Relaxed structures from a DFT study of Zn on Al's site near the interface of amorphous Al2O3 on amorphous InGa3Zn2O8

They can include metastable forms and reference structures, such as a clean host or a free molecule. Learned potentials proposed many of the starting structures, and made any amorphous part.

A periodic cell (Al51Ga30In10O158Zn21, net moment 1 μB), relaxed in HSE06:
270
Lattice="11 0 0 0 11 0 0 0 25.3497" pbc="T T T"
Ga 8.371 3.92 0.217
O 7.868 9.363 0.219
O 0.281 9.899 0.27
In 2.536 3.896 0.389
Zn 7.522 0.304 0.687
Zn 3.602 0.685 0.667
O 5.627 7.187 0.72
Ga 5.549 5.242 0.941
Ga 9.584 9.087 0.916
Ga 3.424 7.322 0.993
O 3.689 5.459 1.123
O 8.935 5.478 1.148
O 5.793 3.19 1.194
In 10.962 6.187 1.228
O 1.503 7.711 1.184
O 8.986 2.849 1.601
Zn 10.934 2.883 1.649
O 0.345 0.995 1.728
O 2.971 2.309 1.665
O 3.277 10.135 1.749
Zn 1.437 9.694 1.881
O 8.972 10.54 2.138
O 6.276 0.356 2.188
O 0.723 4.491 2.342
O 9.86 7.797 2.313
Ga 6.038 2.099 2.607
O 5.982 5.514 2.784
Zn 8.29 6.416 2.761
O 3.916 7.819 2.751
Ga 10.282 0.391 3.114
O 7.234 8.002 3.108
Zn 8.675 3.675 3.268
Ga 5.598 7.291 3.306
Ga 2.811 2.025 3.445
Ga 3.836 9.898 3.46
In 7.275 10.008 3.463
O 0.36 9.843 3.578
O 4.641 2.546 3.845
O 7.264 2.452 3.94
Zn 4.745 4.579 3.879
O 0.928 6.744 3.902
Ga 10.686 8.092 3.946
O 2.846 0.372 4.142
Ga 1.242 4.835 4.071
O 9.991 1.826 4.278
O 8.686 5.24 4.298
Zn 2.784 7.151 4.3
O 5.405 9.776 4.39
O 1.746 2.966 4.561
O 3.086 5.219 4.655
O 2.939 8.936 5.006
O 8.586 10.676 4.956
O 5.113 7.232 5.136
Zn 1.57 10.347 5.108
Ga 8.291 1.518 5.204
Ga 5.471 2.466 5.545
O 5.888 4.272 5.604
O 9.965 8.021 5.601
Zn 10.688 2.904 5.847
O 0.501 4.695 5.811
Ga 4.592 8.86 5.956
O 6.631 1.18 6.133
In 7.789 4.984 6.188
Zn 4.79 5.859 6.385
O 8.741 2.858 6.488
In 2.419 3.856 6.497
Zn 10.707 6.346 6.535
O 4.035 2.455 6.718
In 9.081 9.57 6.695
O 0.523 10.3 6.675
O 4.51 10.452 6.98
O 7.057 9.181 7.225
O 0.938 2.464 7.432
O 1.306 7.097 7.366
Ga 6.279 10.825 7.373
O 9.163 5.732 7.455
O 6.285 6.022 7.639
O 3.602 5.095 7.707
Zn 1.46 0.583 7.765
O 4.183 8.059 7.766
Ga 0.819 8.76 7.761
O 8.831 0.254 8.095
Ga 4.421 1.927 8.426
In 8.01 2.213 8.458
O 10.08 8.819 8.453
Zn 2.817 6.707 8.608
O 6.097 1.165 8.702
Ga 3.825 9.799 8.651
In 6.135 7.835 8.763
O 3.122 0.76 8.875
Ga 5.418 4.838 8.912
O 1.994 9.569 8.872
O 7.09 3.987 9.04
Ga 0.338 2.742 9.193
Zn 8.744 5.109 9.207
O 9.617 3.217 9.513
O 4.462 3.308 9.625
O 5.431 9.708 9.624
O 0.224 0.89 9.698
O 1.583 3.953 9.817
Ga 9.562 10.962 9.797
O 4.852 6.295 9.946
Ga 9.444 7.924 9.911
O 7.715 7.382 9.998
Zn 1.912 0.119 10.366
O 9.945 6.229 10.395
O 1.902 6.967 10.427
Zn 6.251 0.243 10.566
O 8.184 1.018 10.576
Ga 3.064 3.357 10.81
O 9.766 9.494 10.976
In 0.674 5.411 11.102
O 2.934 9.835 11.312
O 2.422 1.783 11.535
In 9.111 2.592 11.669
Ga 4.492 6.333 11.741
Zn 7.854 6.313 11.734
Ga 2.137 8.275 11.715
O 10.95 3.546 11.979
O 3.588 4.647 12.021
O 5.307 1 12.099
O 8.195 4.453 12.168
O 6.086 6.902 12.46
Zn 3.666 0.119 12.564
O 10.299 1.109 12.845
Ga 1.083 1.574 12.841
O 3.371 7.392 12.757
Ga 9.86 9.131 12.832
O 0.621 8.333 12.911
O 8.547 7.83 12.968
O 0.675 5.636 13.229
Ga 6.191 1.856 13.427
O 1.964 0.103 13.543
O 8.036 2.124 13.633
Ga 6.818 8.237 13.569
O 5.992 3.666 13.698
Al 0.073 4.064 13.686
Zn 4.118 4.135 13.77
O 6.629 10.031 13.794
Al 7.828 4.085 13.858
O 1.31 2.884 14.083
Al 0.711 7.072 14.159
O 9.76 10.023 14.438
Ga 9.468 0.95 14.598
O 9.58 4.055 14.611
Zn 3.907 7.656 14.617
O 7.527 5.578 14.839
O 4.171 5.705 15.046
O 5.564 1.356 15.14
O 5.938 7.603 15.129
O 3.463 9.466 15.107
Al 2.053 10.526 15.183
O 2.056 6.758 15.316
O 10.414 7.27 15.303
Al 6.53 10.839 15.33
O 3.358 3.413 15.511
Al 5.891 5.827 15.665
Al 8.827 6.484 15.745
O 8.121 0.389 15.917
O 10.578 1.928 15.892
Al 1.474 2.533 15.866
Al 2.645 5.078 15.947
Al 10.031 8.991 15.945
O 2.319 0.999 16.076
O 0.945 4.301 16.145
O 8.371 8.203 16.132
O 0.746 9.656 16.052
Al 4.862 2.696 16.184
Al 9.875 3.575 16.415
O 5.856 4.155 16.499
O 5.831 9.807 16.536
Al 4.153 9.365 16.744
Al 6.665 8.216 16.78
O 9.085 5.191 16.949
O 8.162 2.892 16.953
O 6.79 6.369 17.211
O 4.26 7.7 17.172
Al 7.396 4.455 17.37
Al 8.079 1.228 17.487
O 2.988 10.218 17.647
O 4.42 1.955 17.678
O 2.76 5.342 17.666
O 1.653 2.553 17.837
Al 1.249 9.626 17.793
Al 2.791 1.039 17.939
O 10.327 9.114 18.127
O 10.402 3.463 18.225
Al 3.041 7.015 18.205
O 1.541 7.952 18.223
O 6.656 0.631 18.341
Al 1.292 4.364 18.259
O 9.482 0.818 18.485
O 6.991 8.552 18.496
O 1.008 0.212 18.608
Al 0.042 1.817 18.575
O 0.229 5.743 18.573
Al 9.584 5.067 18.969
Al 7.378 6.847 18.963
Al 10.883 7.439 18.961
O 7.627 4.788 19.098
O 9.121 6.872 19.112
Al 5.255 1.56 19.224
Al 9.582 10.25 19.349
Al 6.504 10.079 19.401
O 3.526 0.937 19.683
O 4.859 9.369 19.685
O 3.576 6.829 19.85
O 6.073 2.927 20.135
O 1.97 4.277 20.06
O 6.08 6.454 20.11
O 8.088 10.096 20.24
O 0.577 1.892 20.285
Al 1.098 0.147 20.491
Al 6.256 4.711 20.527
O 5.853 0.482 20.636
O 2.217 9.741 20.593
O 9.903 4.706 20.689
O 0.328 7.487 20.676
Al 5.031 7.846 20.671
Al 3.889 10.469 20.688
Al 3.041 5.494 20.834
O 10.556 10.318 20.783
Al 1.414 3.058 21.232
O 4.473 4.6 21.394
Al 6.686 1.842 21.481
Al 0.169 5.826 21.543
Al 1.854 8.146 21.542
O 6.377 8.59 21.64
O 3.707 8.242 21.912
Al 7.728 9.585 21.9
O 8.358 2.356 21.981
O 7.29 4.886 22.037
O 1.921 6.254 21.96
Al 8.977 4.23 22.149
O 2.783 2.452 22.246
O 1.121 0.383 22.286
O 0.532 3.996 22.4
O 4.028 10.951 22.486
Al 10.738 10.171 22.596
Al 4.233 3.382 22.651
O 9.211 9.06 22.726
O 5.727 2.457 22.846
O 9.893 6.039 22.768
O 7.222 0.099 22.87
Al 2.587 0.83 23.041
O 0.92 8.819 23.041
Al 6.664 5.776 23.441
O 5.098 6.412 23.439
Al 8.542 1.363 23.463
Al 9.342 7.475 23.543
Al 4.303 7.928 23.504
Al 5.487 10.815 23.52
O 10.046 0.484 23.872
O 9.338 3.783 23.943
O 7.674 7.111 24.038
Al 0.101 3.979 24.065
O 5.468 9.16 24.16
O 4.118 3.481 24.41
O 2.167 0.565 24.694
O 2.969 8.027 24.652
Al 5.779 2.6 24.761
O 6.699 4.586 24.823
Al 1.134 8.388 24.781
O 5.196 0.868 24.906
O 7.599 1.921 24.866
O 0.978 5.158 25.016
O 10.348 7.705 24.988
O 0.575 2.603 25.065
Al 6.661 8.19 25.055
Al 0.453 0.758 25.21

A periodic cell (Al51Ga30In10O158Zn21, charge +1), relaxed in HSE06:
270
Lattice="11 0 0 0 11 0 0 0 25.3497" pbc="T T T"
Ga 8.365 3.932 0.225
O 7.871 9.38 0.213
O 0.276 9.91 0.278
In 2.532 3.908 0.402
Zn 7.54 0.319 0.698
Zn 3.599 0.694 0.673
O 5.607 7.2 0.693
Ga 5.545 5.254 0.939
Ga 9.581 9.097 0.922
Ga 3.425 7.336 0.991
O 3.687 5.47 1.129
O 8.936 5.489 1.143
O 5.798 3.201 1.197
In 10.963 6.199 1.236
O 1.504 7.723 1.185
O 8.978 2.857 1.605
O 0.346 1.004 1.738
O 2.972 2.317 1.665
Zn 10.927 2.89 1.665
O 3.275 10.146 1.753
Zn 1.437 9.701 1.888
O 8.97 10.551 2.138
O 6.276 0.362 2.183
O 0.727 4.498 2.342
O 9.857 7.804 2.315
Ga 6.036 2.102 2.604
O 3.919 7.834 2.746
O 5.988 5.531 2.774
Zn 8.286 6.43 2.755
Ga 10.28 0.396 3.117
O 7.228 8.021 3.083
Zn 8.661 3.688 3.268
Ga 5.598 7.304 3.301
Ga 2.809 2.03 3.442
Ga 3.836 9.915 3.462
In 7.271 10.021 3.466
O 0.353 9.848 3.58
O 4.639 2.553 3.837
O 7.256 2.456 3.948
Zn 4.745 4.583 3.853
O 0.93 6.752 3.9
Ga 10.683 8.096 3.948
O 2.838 0.382 4.147
Ga 1.248 4.848 4.069
O 9.991 1.838 4.269
O 8.689 5.255 4.292
Zn 2.785 7.165 4.286
O 5.403 9.808 4.399
O 1.746 2.977 4.556
O 3.095 5.231 4.647
O 2.934 8.948 5.002
O 8.587 10.69 4.955
O 5.118 7.259 5.124
Zn 1.561 10.351 5.105
Ga 8.301 1.532 5.205
Ga 5.489 2.482 5.526
O 5.893 4.287 5.581
O 9.967 8.023 5.604
Zn 10.699 2.913 5.822
O 0.514 4.704 5.813
Ga 4.583 8.88 5.949
O 6.648 1.21 6.154
In 7.794 5.004 6.179
Zn 4.786 5.866 6.34
O 8.757 2.874 6.487
In 2.43 3.851 6.479
Zn 10.716 6.35 6.531
O 4.052 2.458 6.704
In 9.101 9.587 6.688
O 0.511 10.298 6.675
O 4.519 10.471 6.989
O 7.075 9.194 7.223
O 0.94 2.448 7.406
O 1.306 7.102 7.374
Ga 6.292 10.834 7.356
O 9.171 5.744 7.456
O 6.294 6.036 7.592
O 3.616 5.097 7.685
O 4.18 8.075 7.744
Zn 1.478 0.573 7.752
Ga 0.821 8.764 7.766
O 8.834 0.264 8.095
Ga 4.44 1.915 8.403
In 8.003 2.215 8.443
O 10.082 8.835 8.468
Zn 2.825 6.712 8.588
O 6.106 1.15 8.715
In 6.146 7.844 8.718
Ga 3.83 9.803 8.651
Ga 5.407 4.845 8.841
O 3.121 0.78 8.878
O 1.997 9.59 8.863
O 7.076 3.991 9.003
Ga 0.309 2.738 9.14
Zn 8.731 5.104 9.186
O 9.603 3.215 9.526
O 4.466 3.316 9.59
O 5.418 9.683 9.644
O 0.209 0.902 9.711
O 1.522 3.983 9.765
Ga 9.56 10.939 9.793
O 4.835 6.323 9.861
Ga 9.423 7.906 9.893
O 7.698 7.353 9.98
Zn 1.906 0.158 10.366
O 9.91 6.214 10.432
O 1.872 6.975 10.423
Zn 6.268 0.213 10.556
O 8.196 0.994 10.602
Ga 3.013 3.379 10.689
O 9.72 9.464 10.982
In 0.661 5.422 11.132
O 2.889 9.865 11.32
O 2.463 1.834 11.527
Ga 4.5 6.399 11.636
In 9.186 2.556 11.656
Zn 7.913 6.248 11.701
Ga 2.099 8.293 11.697
O 3.514 4.717 11.893
O 0.025 3.532 12.03
O 5.346 0.943 12.133
O 8.233 4.378 12.174
O 6.106 6.734 12.454
Zn 3.677 0.092 12.58
O 3.448 7.471 12.661
Ga 1.131 1.648 12.836
Ga 9.817 9.064 12.821
O 10.362 1.126 12.869
O 0.605 8.349 12.913
O 8.534 7.731 12.991
O 0.595 5.685 13.267
Ga 6.289 1.729 13.448
Zn 4.32 4.009 13.368
O 1.989 0.171 13.559
Ga 6.785 8.061 13.602
O 8.098 2.049 13.672
Al 0.112 4.087 13.738
O 6.076 3.557 13.75
O 6.613 9.857 13.837
Al 7.894 4.037 13.863
O 1.383 2.917 14.141
Al 0.705 7.129 14.212
O 9.698 9.992 14.406
Zn 3.8 7.774 14.52
Ga 9.485 0.905 14.576
O 9.594 4.013 14.637
O 7.537 5.537 14.833
O 5.712 7.368 15.104
O 3.477 9.572 15.104
O 5.663 1.25 15.164
O 4.071 5.074 15.236
O 2.135 6.886 15.173
Al 2.066 10.617 15.206
O 3.748 3.624 15.325
O 10.372 7.315 15.344
Al 6.599 10.698 15.354
Al 5.932 5.665 15.704
Al 8.812 6.487 15.74
O 10.556 1.916 15.923
Al 1.302 2.509 15.913
O 8.168 0.304 15.958
O 2.397 1.146 16.043
Al 2.336 5.375 15.972
Al 9.952 9.02 15.956
O 0.695 9.772 16.039
O 0.912 4.32 16.079
O 8.235 8.167 16.093
Al 5.066 2.602 16.188
Al 9.822 3.565 16.445
O 5.816 9.717 16.535
O 5.971 4.059 16.552
Al 4.119 9.38 16.742
Al 6.531 8.102 16.835
O 8.18 2.848 17
O 9.068 5.187 16.956
O 6.741 6.299 17.248
O 4.247 7.719 17.209
Al 8.078 1.178 17.508
Al 7.444 4.421 17.457
O 2.941 10.276 17.589
O 4.432 1.987 17.662
O 2.688 5.395 17.664
O 1.63 2.594 17.839
Al 1.206 9.669 17.768
Al 2.799 1.089 17.936
O 10.285 9.129 18.095
O 10.401 3.482 18.242
Al 3.017 7.06 18.247
O 1.521 8.003 18.229
O 6.63 0.598 18.325
Al 1.304 4.372 18.366
O 9.474 0.832 18.522
O 6.949 8.498 18.522
O 0.992 0.245 18.611
Al 0.015 1.832 18.621
O 0.23 5.757 18.58
Al 9.598 5.084 19.014
Al 7.376 6.825 19.016
Al 10.879 7.457 18.972
O 9.123 6.882 19.127
Al 5.261 1.555 19.226
O 7.664 4.789 19.159
Al 6.481 10.037 19.424
Al 9.577 10.254 19.358
O 3.529 0.955 19.66
O 4.813 9.366 19.658
O 3.564 6.824 19.87
O 6.083 2.913 20.139
O 1.983 4.283 20.098
O 6.06 6.43 20.136
O 8.083 10.103 20.226
O 0.58 1.913 20.306
Al 1.092 0.158 20.503
O 5.833 0.468 20.629
Al 6.237 4.694 20.575
O 2.215 9.765 20.596
O 9.93 4.713 20.717
O 0.335 7.494 20.683
Al 5.018 7.85 20.669
Al 3.89 10.486 20.688
O 10.555 10.319 20.784
Al 3.047 5.507 20.887
Al 1.415 3.062 21.276
O 4.469 4.584 21.41
Al 6.691 1.813 21.497
Al 0.174 5.844 21.587
Al 1.851 8.172 21.558
O 6.378 8.631 21.572
O 3.704 8.263 21.911
Al 7.728 9.607 21.895
O 8.361 2.368 21.977
O 1.922 6.277 21.992
O 7.289 4.889 22.056
Al 8.973 4.235 22.163
O 1.109 0.4 22.292
O 2.783 2.446 22.262
O 0.551 4.021 22.43
O 4.023 10.963 22.484
Al 10.729 10.186 22.609
Al 4.233 3.37 22.672
O 9.202 9.075 22.726
O 7.215 0.133 22.843
O 5.727 2.45 22.85
O 9.88 6.051 22.786
O 0.915 8.838 23.046
Al 2.579 0.825 23.054
Al 6.657 5.791 23.45
O 5.093 6.426 23.394
Al 8.553 1.398 23.472
Al 4.299 7.941 23.506
Al 5.482 10.836 23.52
Al 9.332 7.492 23.555
O 10.042 0.496 23.878
O 9.337 3.772 23.947
O 7.661 7.133 24.033
Al 0.098 3.984 24.089
O 5.48 9.172 24.132
O 4.12 3.489 24.423
O 2.16 0.562 24.703
O 2.967 8.044 24.651
Al 5.777 2.604 24.773
O 6.696 4.603 24.826
Al 1.13 8.402 24.788
O 5.189 0.876 24.91
O 7.594 1.93 24.869
O 0.975 5.17 25.026
O 10.345 7.72 24.991
O 0.576 2.609 25.079
Al 6.659 8.213 25.057
Al 0.452 0.766 25.226
